Crystal, System, Functional, Remark, Activation barrier (from the adsorbed state) [eV]
amorphous HfO2 with 6.7 OH per nm², "reaction O-H* + Hf(NEtMe)4 → O-Hf(NEtMe)3* + HNEtMe (Hf(NEtMe)4 = tetrakis(ethylmethylamido)hafnium), 1.19 nm² cell", r2SCAN+rVV10, this method missed its lab check on barriers; crowded by its periodic images; includes a rearrangement of the surface; one patch of a glass that a learned potential made, 0.04